Calculated properties

crystal	symmetry	system	functional	remark	result
PtAl2	Fm-3m	F trapped at a vacancy of Pt, F next to 2 Al, including the vacancy's formation, F taken from HF with release of H2, removed Pt referred to the pure element	PBEsol on rescaled r2SCAN geometries	not checked against measurements	solution energy E_sol excluding zero-point energy 2.58 eV; solution energy E_sol with r²SCAN ZPE 2.51 eV
an extra W atom in amorphous Ti47N33O20	-	relaxed from the largest voids, mean over sites	RPBE on r2SCAN geometries	not checked against measurements; a learned potential made the glass	solution energy with respect to elemental bulk W 2.57 eV
IrO2	#136	F at a vacancy trap on the Ir sublattice, F next to 2 Ir and 1 O, host O displaced off the lattice sites, including the vacancy's formation, F taken from F2 gas, removed Ir referred to the pure element	r2SCAN+rVV10 on rescaled r2SCAN geometries	not checked against measurements	solution energy E_sol excluding zero-point energy 4.39 eV; solution energy E_sol with r²SCAN ZPE 4.43 eV
TaC	Fm-3m	interstitial Cl, most stable site, Cl takes a site of C and pushes that atom out, Cl next to 6 C and 6 Ta, host C displaced off the lattice sites, Cl taken from Cl2 gas	r²SCAN	not checked against measurements; the small cell strains the interstitial, raising its energy	solution energy E_sol excluding zero-point energy 8.10 eV; dissolution energy including zero-point vibrational energy 8.15 eV